DFT results

Formula, Space group, System, Functional, Result
Ga5Sb3PAs, P1, -, DFT-PBE, Ga5P4As–Ga5Sb4As mixing energy (I-4 endmembers as reference) 18.00 meV atom⁻¹
cubic Ti2C, -, "(001) face, 8.6 Å thick film", DFT-PBE, mean nearest-neighbor separation 2.085 angstrom; slab thickness d between the centres of the outermost atoms 6.623 angstrom; shortest interatomic contact 2.073 angstrom